The (100) surface plane of AlAsGa4P4 (I-4m2, No. 119) (3.9 Å thin film) was studied in HSE12 (remark: doubtful: it includes the strain energy of another functional's geometry), where its surface energy equals 0.66 J/m2.

Within r2SCAN+SOC, the (10-10) surface of Y2Rh3Si (P63/mmc) (14.2 Å film) (remark: doubtful: it includes the strain energy of another functional's geometry) is found to have a surface energy of 1.75 J/m2.

Within mBEEF, the (11-20) surface of SrPtPdO6 (P312) (5.2 Å film) (remark: doubtful: it includes the strain energy of another functional's geometry) is found to have a surface energy of 1.17 J/m2.

The (101) surface of ScHfAg4 (P4/mmm) (13.0 Å film) was studied in r2SCAN+SOC (remark: doubtful: it includes the strain energy of another functional's geometry), where its surface energy equals 1.78 J/m2.

Within r2SCAN, the (100) surface plane of Cu2MgMnS4 (I-42m, No. 121) (13.3 Å thin film) is found to have a surface energy of 0.75 J/m2.

Within HISS, the (100) surface plane of N3Ti4 (I4/mmm, No. 139) (6.3 Å thin film) (remark: doubtful: it includes the strain energy of another functional's geometry) is found to have a surface energy of 1.69 J/m2.

The (100) surface plane of CoNiPdPt (I-4m2, No. 119) (7.5 Å thin film) was studied in HSE06 (remark: doubtful: it includes the strain energy of another functional's geometry), where its surface energy equals 1.61 J/m2.

The (010) surface plane of AsBa2GaSn (P2_1/m, No. 11) (9.2 Å thin film) was studied in r2SCAN, where its surface energy equals 0.70 J/m2.

Within N12, the (100) surface of BaGa3Al (I4mm) (9.1 Å film) (remark: doubtful: it includes the strain energy of another functional's geometry) is found to have a surface energy of 0.84 J/m2.

Within HSEsol, the (110) surface plane of NbPd3Zn2 (P4/mmm, No. 123) (8.0 Å thin film) (remark: doubtful: it includes the strain energy of another functional's geometry) is found to have a surface energy of 1.94 J/m2.

Within SevenNet-l3i5 (machine-learned potential), the (0001) surface plane of CoCu (R-3m, No. 166) (16.4 Å thin film) is found to have a surface energy of 1.08 J/m2.

Within r2SCAN+D3(BJ), the (101) surface plane of AlCuSe2 (P4_2/m, No. 84) (8.3 Å thin film) is found to have a surface energy of 0.52 J/m2.